Within DFT (r2SCAN), Pd4Cd3Ag2 [Immm] is found to have a mean atomic volume of 17 Å³ per atom. The (10-10) surface of Ti3Ir2In3 [P-62m] (12.6 Å film) was studied in DFT-PBEsol, where its surface energy σ equals 2.0 J/m^2. Within WC, the (11-20) surface of Sr2Ca4La [P3m1] (3.9 Å film) (remark: doubtful: it includes the strain energy of another functional's geometry) is found to have a surface energy σ of 0.8 J/m^2. Within DFT (r2SCAN), CaNi2In2 [P-1, triclinic] is found to have a lattice parameter a of 4.013 Å, a b lattice parameter of 4.993 Å, a lattice parameter c of 5.522 Å, a ρ_calc of 6.413 g/cc, a mean distance to the closest neighbouring atom of 2.587 Å and an average distance from Ca to its 14 nearest neighbors of 3.324 Å. A (001)-oriented slab of Nb2Co7 (about 12 Å thick, with Ni for the outermost Co) was studied in DFT-PBEsol, where its computed band gap Eg equals 0.0 eV. Within hybrid DFT (HSE06), Pt4Cu3Sn [I4/mmm, tetragonal] is found to have a density of states within about 0.2 eV of the Fermi energy of 0.254 states/eV per atom. Within DFT (r2SCAN), the (111) face of antifluorite dimagnesium carbide (9.4 Å film) is found to have a surface energy σ of 1.0 J/m^2. Within PET-MAD-S 1.6 (machine-learned potential), Mg3Y3IrZn2 [P-62m, hexagonal] is found to have a ΔHf of -0.4 eV atom⁻¹. Within HISS, the (100) face of Ni2Cu13 [P-1, triclinic] (8.1 Å film) is found to have a density of states within about 0.2 eV of the Fermi energy of 0.245 states/eV per atom. Within PET-OMat-S (machine-learned potential), Y4BSe2S [Cmmm, orthorhombic] is found to have a shear modulus (VRH average) of 49.33 GPa, an E_Hill of 121.7 GPa, an enthalpy of mixing ΔH_mix from the Cmmm end members Y4BSe3 and Y4BS3 of 45.01 meV per atom, a ν_VRH of 0.233, a polycrystalline longitudinal sound velocity of 5.253 km/s and a transverse wave speed cT in a polycrystalline solid of 3.098 km/s. Within DFT (r2SCAN), Sr substituting for Gd in GdSn3 [P4/mmm] (1 in 8) is found to have a density of states within about 0.4 eV of the Fermi energy of 0.489 states/eV per atom, a spin polarization around the Fermi energy of -0.92 %, a total spin magnetic moment of the cell of 7.118 μ_B and a maximum local spin moment of 7.204 μ_B. A (11-20) film of CoNiCu3 (about 7 Å thick, with Ir for the outermost Co) was studied in DFT (r2SCAN), where its computed band gap Eg equals 0.0 eV.